DFT results

formula & system & theory & remark & initial-state chemical shift of the O 1s binding energy from its mean in the defect-free film [eV] & O 1s binding energy shift in the initial-state approximation, relative to the same atom without the defect [eV] \\
\hline
amorphous form of InGaZnO$_{4}$ & O atom (neighbours Zn at 1.87 Å (which has 4 O), Zn at 1.92 Å (4 O), Zn at 1.94 Å (4 O), Zn at 2.14 Å (5 O); 2.47 Å from the defect) at interstitial H (charge -1; as H on metal; nearest metals Zn at 1.7 Å, Zn at 1.7 Å, Zn at 2.6 Å, Zn at 2.8 Å and Zn at 3.3 Å) & r2SCAN meta-GGA & not checked against measurements; a learned potential made the glass; usually not the lowest form at this charge; includes a lasting rearrangement of the glass; without the cell's charged background, about 0.2 eV higher per unit of positive charge; with the core hole its sign may differ & -0.78 & -0.58 \\
a-InGaZnO (In:Ga:Zn = 4:2:3) & O atom (neighbours Ga at 1.84 Å (which has 3 O), Zn at 1.90 Å (4 O), In at 2.14 Å (5 O); 2.23 Å from the defect) at an O vacancy holding two H (charge 0; as two H on metals; the missing O was bonded to 2 In and 2 Ga; nearest metals Ga at 1.7 Å, Ga at 2.2 Å, In at 2.4 Å, In at 2.4 Å and Zn at 3.6 Å) & r2SCAN meta-GGA & not checked against measurements; a learned potential made the glass; with the core hole its sign may differ & -0.04 & 0.37 \\
a-InGaZnO (In:Ga:Zn = 3:1:2) & O atom (bonded to 1 In, 1 Ga and 1 Zn; 3.01 Å from the defect) at an O vacancy (charge +2; the missing O was bonded to 2 In, 1 Ga and 1 Zn; nearest metals In at 2.1 Å, In at 2.3 Å, Ga at 2.4 Å, Zn at 2.9 Å and Ga at 3.3 Å) & r2SCAN meta-GGA & not checked against measurements; a learned potential made the glass; includes a lasting rearrangement of the glass; without the cell's charged background, about 0.2 eV higher per unit of positive charge; with the core hole its sign may differ & -0.04 & 0.01 \\
amorphous In-Ga-Zn oxide (In:Ga:Zn = 5:1:3) & O atom (bonded to 4 In; 3.70 Å from the defect) at an O vacancy (charge 0; the missing O was bonded to 3 In; nearest metals In at 2.0 Å, Zn at 2.2 Å, In at 2.4 Å, In at 2.5 Å and In at 2.9 Å) & r2SCAN meta-GGA & not checked against measurements; a learned potential made the glass; the structure isn't a minimum in HSE06; it may ionize in a larger cell; with the core hole its sign may differ & -0.01 & -0.08 \\
amorphous In-Ga-Zn oxide (In:Ga:Zn = 10:1:1) & O atom (bonded to 2 In and 1 Ga; to 3 In and 1 Ga without the defect; 2.27 Å from the defect) at an O vacancy (charge +2; the missing O was bonded to 2 In and 1 Ga; nearest metals In at 2.0 Å, In at 2.2 Å, Ga at 2.3 Å, In at 3.6 Å and Zn at 3.8 Å) & r2SCAN meta-GGA & not checked against measurements; a learned potential made the glass; includes a lasting rearrangement of the glass; without the cell's charged background, about 0.2 eV higher per unit of positive charge; with the core hole its sign may differ & 0.74 & 0.58 \\
a-InGaZnO (In:Ga:Zn = 1:4:1) & O atom (bonded to 3 Ga; 1.96 Å from the defect) at an O vacancy (charge +2; the missing O was bonded to 3 Ga; nearest metals Ga at 1.8 Å, Ga at 2.1 Å, Ga at 2.3 Å, In at 2.8 Å and Ga at 3.3 Å) & r2SCAN meta-GGA & not checked against measurements; a learned potential made the glass; includes a lasting rearrangement of the glass; without the cell's charged background, about 0.2 eV higher per unit of positive charge; with the core hole its sign may differ & 0.27 & 0.57 \\
amorphous In-Ga-Zn oxide (In:Ga:Zn = 1:2:1) & O atom (of a hydroxyl; neighbours Ga at 1.86 Å (which has 5 O), In at 2.14 Å (6 O), In at 2.61 Å (4 O); H at 1.006 Å; 1.01 Å from the defect) at interstitial H (charge -1; as a hydroxyl; nearest metals Ga at 2.3 Å, In at 2.4 Å, Ga at 2.6 Å, Zn at 2.6 Å and In at 2.6 Å) & r2SCAN meta-GGA & not checked against measurements; a learned potential made the glass; metals trap two of the electrons, and in HSE06 such forms are almost never as stable as charge +1; includes a lasting rearrangement of the glass; without the cell's charged background, about 0.2 eV higher per unit of positive charge; with the core hole its sign may differ & 0.50 & 0.88 \\
amorphous In-Ga-Zn oxide (In:Ga:Zn = 1:3:6) & O atom (bonded to 1 In, 1 Ga and 2 Zn; 3.41 Å from the defect) at interstitial H (charge -1; as a hydroxyl; nearest metals Zn at 2.4 Å, Zn at 2.4 Å, Zn at 2.6 Å, Ga at 2.7 Å and Ga at 2.8 Å) & r2SCAN meta-GGA & not checked against measurements; a learned potential made the glass; metals trap two of the electrons, and in HSE06 such forms are almost never as stable as charge +1; includes a lasting rearrangement of the glass; without the cell's charged background, about 0.2 eV higher per unit of positive charge; with the core hole its sign may differ & 0.01 & -0.20 \\
amorphous ternary oxide containing indium and zinc in a mole ratio of 1 to 3 & O atom (bonded to 2 In and 2 Zn; 2.90 Å from the defect) at an O vacancy (charge 0; the missing O was bonded to 1 In and 3 Zn; nearest metals Zn at 1.7 Å, Zn at 1.8 Å, In at 2.0 Å, Zn at 2.4 Å and In at 3.3 Å) & r2SCAN meta-GGA & not checked against measurements; a learned potential made the glass; with the core hole its sign may differ & 0.06 & 0.02 \\
amorphous In-Zn oxide (In:Zn = 1:1) & O atom (bonded to 2 In and 1 Zn; 3.21 Å from the defect) at an O vacancy (charge 0; the missing O was bonded to 1 In and 3 Zn; nearest metals Zn at 1.4 Å, Zn at 1.8 Å, Zn at 1.9 Å, In at 2.3 Å and Zn at 3.0 Å) & r2SCAN meta-GGA & not checked against measurements; a learned potential made the glass; with the core hole its sign may differ & -0.75 & 0.03 \\
amorphous In-Ga oxide (In:Ga = 3:1) & O atom (neighbours Ga at 1.86 Å (which has 3 O), In at 2.09 Å (5 O), In at 2.43 Å (6 O); 2.89 Å from the defect) at interstitial H (charge -1; as H on metal; nearest metals Ga at 1.5 Å, Ga at 3.0 Å, In at 3.0 Å, Ga at 3.1 Å and Ga at 3.2 Å) & r2SCAN meta-GGA & not checked against measurements; a learned potential made the glass; usually not the lowest form at this charge; without the cell's charged background, about 0.2 eV higher per unit of positive charge; with the core hole its sign may differ & -0.57 & -0.35 \\
a-InGaZnO (In:Ga:Zn = 3:1:1) & O atom (neighbours In at 2.01 Å (which has 5 O), In at 2.07 Å (5 O), In at 2.08 Å (6 O); 2.83 Å from the defect) at an O vacancy (charge 0; the missing O was bonded to 3 In; nearest metals In at 1.7 Å, In at 1.8 Å, In at 2.2 Å, In at 3.2 Å and Ga at 3.6 Å) & r2SCAN meta-GGA & not checked against measurements; a learned potential made the glass; with the core hole its sign may differ & -0.41 & 0.26 \\
a-InGaZnO (In:Ga:Zn = 1:1:4) & O atom (bonded to 1 In and 3 Zn; 3.79 Å from the defect) at interstitial H (charge -1; as a hydroxyl; nearest metals Zn at 2.2 Å, Zn at 2.7 Å, In at 2.7 Å, Zn at 2.7 Å and Zn at 2.8 Å) & r2SCAN meta-GGA & not checked against measurements; a learned potential made the glass; it may ionize in a larger cell; metals trap two of the electrons, and in HSE06 such forms are almost never as stable as charge +1; without the cell's charged background, about 0.2 eV higher per unit of positive charge; with the core hole its sign may differ & -0.18 & -0.28 \\
amorphous In-Ga-Zn oxide (In:Ga:Zn = 4:1:1) & O atom (bonded to 2 In and 1 Ga; 2.89 Å from the defect) at an O vacancy holding two H (charge 0; as two H on metals; the missing O was bonded to 2 In, 1 Ga and 1 Zn; nearest metals Ga at 2.0 Å, In at 2.4 Å, Zn at 2.4 Å, In at 2.5 Å and In at 3.2 Å) & r2SCAN meta-GGA & not checked against measurements; a learned potential made the glass; with the core hole its sign may differ & -0.35 & 0.07 \\
amorphous In-Ga-Zn oxide (In:Ga:Zn = 2:1:1) & O atom (bonded to 4 In; 2.61 Å from the defect) at an O vacancy holding two H (charge 0; as two H on metals; the missing O was bonded to 3 In and 1 Zn; nearest metals In at 2.0 Å, In at 2.2 Å, In at 2.3 Å, Zn at 3.1 Å and Ga at 3.6 Å) & r2SCAN meta-GGA & not checked against measurements; a learned potential made the glass; with the core hole its sign may differ & 0.16 & 0.30 \\
a-InGaZnO (In:Ga:Zn = 5:1:6) & O atom (bonded to 1 In and 3 Zn; to 1 In and 2 Zn without the defect; 3.70 Å from the defect) at interstitial H (charge -1; as a hydroxyl; nearest metals Zn at 2.4 Å, Zn at 2.5 Å, In at 2.7 Å, Zn at 2.9 Å and Zn at 3.3 Å) & r2SCAN meta-GGA & not checked against measurements; a learned potential made the glass; it may ionize in a larger cell; metals trap two of the electrons, and in HSE06 such forms are almost never as stable as charge +1; without the cell's charged background, about 0.2 eV higher per unit of positive charge; with the core hole its sign may differ & 0.27 & 0.03 \\